Computed values

Compound & Functional & Remark & lg(k_des/s⁻¹) at T = 200 °C & lg(k_des/s⁻¹) at T = 300 °C & lg(k_des/s⁻¹) at T = 400 °C \\
\hline
NHNH/Mo(110) & detailed balance with unit sticking on RPBE//rev-vdW-DF2 & the same calculation in rev-vdW-DF2 missed its lab check on binding energies & -11.4 & -6.4 & -2.9 \\